Computed values

formula, symmetry, system, theory, remark, "direct multiphonon hole capture cross-section at room temperature, charge state 0 [cm²]"
diamond cubic Si, #227, "C_i-Ge_Si complex, total magnetic moment 1 μB for q = +1 and 0 μB for q = 0", r2SCAN + one-dimensional multiphonon theory with HSE06 coupling, "from an extrapolated curve; other routes probably dominate; such values missed their lab check badly, and real capture can be far faster", 7.3e-15